At the r2SCAN+rVV10 level, polar orthorhombic (Pca21) ZrO2 ((011) film at -3% biaxial strain, single domain, axis 1 the long one and 3 along the polarization as counted from fluorite) (remark: not checked against measurements) shows a second-order elastic constant C44 of 85 GPa, a second-order elastic constant C55 of 102 GPa and a second-order elastic constant C66 of 143 GPa.
At the DFT (PBEsol) level, ZrO2:Nd (Pca2₁, 12.5% cation-site substitution, 3.12% of O sites vacant for charge balance) (mechanically free, single Zr28Nd4O62 SQS, monodomain, long axis as 1, polarization as 3, sign of P taken from the fluorite reference) (remark: not checked against measurements; the polar phase is strongly distorted) shows a second-order elastic constant C44 of 63 GPa, a second-order elastic constant C55 of 56 GPa and a second-order elastic constant C66 of 73 GPa.
At the r2SCAN+rVV10 level, polar orthorhombic (Pca21) HfO2 with Sr on 6.25% of the cation sites and compensating vacancies on 3.12% of the O sites ((111) film at 0% biaxial strain, one quasi-random Hf30Sr2O62 cell, single domain, axis 1 the long one and 3 along the polarization as counted from fluorite) (remark: not checked against measurements) shows a second-order elastic constant C44 of 92 GPa, a second-order elastic constant C55 of 82 GPa and a second-order elastic constant C66 of 113 GPa.
According to DFT-LDA, lanthanum- and aluminum-doped Pca2_1 HfO2 with the two dopants on 6.25% and 6.25% of the cation sites respectively and 3.12% of the O sites vacant for charge compensation (mechanically free, single Hf28La2Al2O62 SQS, monodomain, long axis as 1, polarization as 3, sign of P taken from the fluorite reference) (remark: not checked against measurements; the polar phase is strongly distorted) has a second-order elastic constant C44 of 64 GPa, a second-order elastic constant C55 of 59 GPa and a second-order elastic constant C66 of 84 GPa.
According to DFT-LDA, o-Hf0.75Zr0.25O2 (Pca2₁, polar) with 4.69% of O sites vacant and uncompensated (mechanically free, single Hf24Zr8O61 SQS, monodomain, long axis as 1, polarization as 3, sign of P taken from the fluorite reference) (remark: not checked against measurements) has a second-order elastic constant C44 of 89 GPa, a second-order elastic constant C55 of 94 GPa and a second-order elastic constant C66 of 134 GPa.
At the DFT-LDA level, Pca2₁ ZrO2 with 6.25% Ti on the cation sites ((111) thin film under +3% epitaxial strain, equal biaxial, one Zr30Ti2O64 SQS supercell, single-domain, Cartesian 1 along the longest lattice vector of the polar cell, 3 along +P with fluorite as the zero of polarization) (remark: not checked against measurements) shows a second-order elastic constant C44 of 67 GPa, a second-order elastic constant C55 of -3 GPa and a second-order elastic constant C66 of 75 GPa.
According to DFT (r2SCAN), HfO2:Gd (Pca2₁, 12.5% cation-site substitution, 3.12% of O sites vacant for charge balance) ((111) thin film under -2% epitaxial strain, equal biaxial, one Hf28Gd4O62 SQS supercell, single-domain, Cartesian 1 along the longest lattice vector of the polar cell, 3 along +P with fluorite as the zero of polarization) (remark: not checked against measurements) has a second-order elastic constant C44 of 82 GPa, a second-order elastic constant C55 of 74 GPa and a second-order elastic constant C66 of 107 GPa.
At the hybrid DFT (HSE06) level, Hf0.5Zr0.5O2 (polar orthorhombic, No. 29) doped with Lu and Nb on 12.5% and 12.5% of the cation sites respectively (mechanically free, single Hf12Zr12Lu4Nb4O64 SQS, monodomain, long axis as 1, polarization as 3, sign of P taken from the fluorite reference) (remark: not checked against measurements) shows a second-order elastic constant C44 of 88 GPa, a second-order elastic constant C55 of 75 GPa and a second-order elastic constant C66 of 117 GPa.
At the DFT (PBEsol) level, ZrO2:Zn (Pca2₁, 3.12% cation-site substitution, 1.56% of O sites vacant for charge balance) ((001) thin film under 0% epitaxial strain, equal biaxial, one Zr31ZnO63 SQS supercell, single-domain, Cartesian 1 along the longest lattice vector of the polar cell, 3 along +P with fluorite as the zero of polarization) (remark: not checked against measurements) shows a second-order elastic constant C44 of 74 GPa, a second-order elastic constant C55 of 75 GPa and a second-order elastic constant C66 of 108 GPa.
At the DFT (r2SCAN) level, HfO2:La (Pca2₁, 12.5% cation-site substitution, 3.12% of O sites vacant for charge balance) (mechanically free, single Hf28La4O62 SQS, monodomain, long axis as 1, polarization as 3, sign of P taken from the fluorite reference) (remark: not checked against measurements) shows a second-order elastic constant C44 of 72 GPa, a second-order elastic constant C55 of 50 GPa and a second-order elastic constant C66 of 84 GPa.
According to DFT (PBEsol), ZrO2:Be (Pca2₁, 3.12% cation-site substitution, 1.56% of O sites vacant for charge balance) ((001) thin film under -2% epitaxial strain, equal biaxial, one Zr31BeO63 SQS supercell, single-domain, Cartesian 1 along the longest lattice vector of the polar cell, 3 along +P with fluorite as the zero of polarization) (remark: not checked against measurements) has a second-order elastic constant C44 of 77 GPa, a second-order elastic constant C55 of 79 GPa and a second-order elastic constant C66 of 121 GPa.
At the r2SCAN+rVV10 level, polar orthorhombic (Pca21) ZrO2 with N on 3.12% of the anion sites and H on 3.12% of the anion sites (mechanically free, Zr32O60N2H2 cell, monodomain, long axis as 1, polarization as 3, sign of P taken from the fluorite reference) (remark: not checked against measurements) shows a second-order elastic constant C44 of 82 GPa, a second-order elastic constant C55 of 86 GPa and a second-order elastic constant C66 of 119 GPa.
At the DFT (PBEsol) level, Pca2₁ HfO2 with 6.25% Te on the cation sites (mechanically free, single Hf30Te2O64 SQS, monodomain, long axis as 1, polarization as 3, sign of P taken from the fluorite reference) (remark: not checked against measurements) shows a second-order elastic constant C44 of 90 GPa, a second-order elastic constant C55 of 91 GPa and a second-order elastic constant C66 of 125 GPa.
At the DFT (r2SCAN) level, HfO2 (polar orthorhombic, No. 29) doped with Al and Nb on 3.12% and 3.12% of the cation sites respectively (mechanically free, single Hf30AlNbO64 SQS, monodomain, long axis as 1, polarization as 3, sign of P taken from the fluorite reference) (remark: not checked against measurements) shows a second-order elastic constant C44 of 92 GPa, a second-order elastic constant C55 of 86 GPa and a second-order elastic constant C66 of 127 GPa.
According to DFT (PBEsol), Hf0.5Zr0.5O2:Ca (Pca2₁, 6.25% cation-site substitution, 3.12% of O sites vacant for charge balance) ((111) thin film under 0% epitaxial strain, equal biaxial, one Hf15Zr15Ca2O62 SQS supercell, single-domain, Cartesian 1 along the longest lattice vector of the polar cell, 3 along +P with fluorite as the zero of polarization) (remark: not checked against measurements) has a second-order elastic constant C44 of 78 GPa, a second-order elastic constant C55 of 72 GPa and a second-order elastic constant C66 of 102 GPa.
According to DFT-LDA, ZrO2:Lu (Pca2₁, 6.25% cation-site substitution, 1.56% of O sites vacant for charge balance) ((111) thin film under +2% epitaxial strain, equal biaxial, one Zr30Lu2O63 SQS supercell, single-domain, Cartesian 1 along the longest lattice vector of the polar cell, 3 along +P with fluorite as the zero of polarization) (remark: not checked against measurements) has a second-order elastic constant C44 of 73 GPa, a second-order elastic constant C55 of 60 GPa and a second-order elastic constant C66 of 96 GPa.
According to r2SCAN+rVV10, polar orthorhombic (Pca21) HfO2 with Al on 3.12% of the cation sites and V on 3.12% of the cation sites (stress-free, one quasi-random Hf30AlVO64 cell, single domain, axis 1 the long one and 3 along the polarization as counted from fluorite) (remark: not checked against measurements) has a second-order elastic constant C44 of 86 GPa, a second-order elastic constant C55 of 82 GPa and a second-order elastic constant C66 of 121 GPa.
According to hybrid DFT (HSE06), Hf0.5Zr0.5O2:Mn (Pca2₁, 9.38% cation-site substitution, 4.69% of O sites vacant for charge balance) (mechanically free, single Zr15Hf14Mn3O61 SQS, monodomain, long axis as 1, polarization as 3, sign of P taken from the fluorite reference) (remark: not checked against measurements) has a second-order elastic constant C44 of 68 GPa, a second-order elastic constant C55 of 59 GPa and a second-order elastic constant C66 of 85 GPa.
According to r2SCAN+rVV10, Pca2₁ HfO2 with 6.25% Ti on the cation sites ((111) thin film under 0% epitaxial strain, equal biaxial, one Hf30Ti2O64 SQS supercell, single-domain, Cartesian 1 along the longest lattice vector of the polar cell, 3 along +P with fluorite as the zero of polarization) (remark: not checked against measurements) has a second-order elastic constant C44 of 96 GPa, a second-order elastic constant C55 of 93 GPa and a second-order elastic constant C66 of 138 GPa.
At the DFT (PBEsol) level, ZrO2:Gd (Pca2₁, 6.25% cation-site substitution, 1.56% of O sites vacant for charge balance) ((111) thin film under -1% epitaxial strain, equal biaxial, one Zr30Gd2O63 SQS supercell, single-domain, Cartesian 1 along the longest lattice vector of the polar cell, 3 along +P with fluorite as the zero of polarization) (remark: not checked against measurements) shows a second-order elastic constant C44 of 70 GPa, a second-order elastic constant C55 of 75 GPa and a second-order elastic constant C66 of 109 GPa.
At the DFT (r2SCAN) level, Hf0.5Zr0.5O2:Ga (Pca2₁, 6.25% cation-site substitution, 1.56% of O sites vacant for charge balance) ((001) thin film under -3% epitaxial strain, equal biaxial, one Hf15Zr15Ga2O63 SQS supercell, single-domain, Cartesian 1 along the longest lattice vector of the polar cell, 3 along +P with fluorite as the zero of polarization) (remark: not checked against measurements) shows a second-order elastic constant C44 of 80 GPa, a second-order elastic constant C55 of 83 GPa and a second-order elastic constant C66 of 132 GPa.
According to r2SCAN+rVV10, HfO2:Sm (Pca2₁, 18.8% cation-site substitution, 4.69% of O sites vacant for charge balance) (mechanically free, single Hf26Sm6O61 SQS, monodomain, long axis as 1, polarization as 3, sign of P taken from the fluorite reference) (remark: not checked against measurements; the polar phase is strongly distorted) has a second-order elastic constant C44 of 79 GPa, a second-order elastic constant C55 of 67 GPa and a second-order elastic constant C66 of 81 GPa.
At the r2SCAN+rVV10 level, Pca2₁ HfO2 with 6.25% Ce on the cation sites ((001) thin film under +2% epitaxial strain, equal biaxial, one Hf30Ce2O64 SQS supercell, single-domain, Cartesian 1 along the longest lattice vector of the polar cell, 3 along +P with fluorite as the zero of polarization) (remark: not checked against measurements) shows a second-order elastic constant C44 of 90 GPa, a second-order elastic constant C55 of 73 GPa and a second-order elastic constant C66 of 110 GPa.
At the DFT-LDA level, Pca2₁ ZrO2 with 12.5% Ti on the cation sites ((111) thin film under 0% epitaxial strain, equal biaxial, one Zr28Ti4O64 SQS supercell, single-domain, Cartesian 1 along the longest lattice vector of the polar cell, 3 along +P with fluorite as the zero of polarization) (remark: not checked against measurements) shows a second-order elastic constant C44 of 82 GPa, a second-order elastic constant C55 of 84 GPa and a second-order elastic constant C66 of 125 GPa.
According to DFT (r2SCAN), ZrO2:In (Pca2₁, 12.5% cation-site substitution, 3.12% of O sites vacant for charge balance) (mechanically free, single Zr28In4O62 SQS, monodomain, long axis as 1, polarization as 3, sign of P taken from the fluorite reference) (remark: not checked against measurements) has a second-order elastic constant C44 of 74 GPa, a second-order elastic constant C55 of 55 GPa and a second-order elastic constant C66 of 92 GPa.
At the r2SCAN+rVV10 level, Hf0.5Zr0.5O2:Er (Pca2₁, 6.25% cation-site substitution, 1.56% of O sites vacant for charge balance) ((001) thin film under -2% epitaxial strain, equal biaxial, one Hf15Zr15Er2O63 SQS supercell, single-domain, Cartesian 1 along the longest lattice vector of the polar cell, 3 along +P with fluorite as the zero of polarization) (remark: not checked against measurements) shows a second-order elastic constant C44 of 90 GPa, a second-order elastic constant C55 of 92 GPa and a second-order elastic constant C66 of 135 GPa.
At the DFT (r2SCAN) level, Pca2₁ ZrO2 with 12.5% Ce on the cation sites ((001) thin film under 0% epitaxial strain, equal biaxial, one Zr28Ce4O64 SQS supercell, single-domain, Cartesian 1 along the longest lattice vector of the polar cell, 3 along +P with fluorite as the zero of polarization) (remark: not checked against measurements) shows a second-order elastic constant C44 of 79 GPa, a second-order elastic constant C55 of 72 GPa and a second-order elastic constant C66 of 105 GPa.
According to DFT (PBEsol), ZrO2:Ba (Pca2₁, 6.25% cation-site substitution, 3.12% of O sites vacant for charge balance) (mechanically free, single Zr30Ba2O62 SQS, monodomain, long axis as 1, polarization as 3, sign of P taken from the fluorite reference) (remark: not checked against measurements) has a second-order elastic constant C44 of 77 GPa, a second-order elastic constant C55 of 69 GPa and a second-order elastic constant C66 of 92 GPa.
At the DFT (r2SCAN) level, polar orthorhombic (space group No. 29) Hf0.5Zr0.5O2 with Ca on 3.12% of cation sites, compensating V_O on 1.56% and uncompensated V_O on 3.12% of O sites (mechanically free, single Zr16Hf15CaO61 SQS, monodomain, long axis as 1, polarization as 3, sign of P taken from the fluorite reference) (remark: not checked against measurements) shows a second-order elastic constant C44 of 82 GPa, a second-order elastic constant C55 of 78 GPa and a second-order elastic constant C66 of 112 GPa.
At the DFT-LDA level, ZrO2 (polar orthorhombic, No. 29) doped with Y and Ta on 3.12% and 3.12% of the cation sites respectively (mechanically free, single Zr30YTaO64 SQS, monodomain, long axis as 1, polarization as 3, sign of P taken from the fluorite reference) (remark: not checked against measurements) shows a second-order elastic constant C44 of 86 GPa, a second-order elastic constant C55 of 93 GPa and a second-order elastic constant C66 of 130 GPa.